| Formula | Space group | Functional | Result |
|---|---|---|---|
| NbHf2B6 | P6/mmm, hexagonal | GGA-PBEsol | bulk modulus 277 GPa |
| TaMo6 | R-3m | EAM (force field) | shear modulus (Hill average) 115.7 GPa; Young's modulus (Hill average) 301.9 GPa; energy relative to the I4/mmm structure -20.61 meV/atom; Poisson's ratio (Hill average) 0.305; longitudinal speed of sound in a polycrystal 6.044 km/s; transverse speed of sound in a polycrystal 3.200 km/s |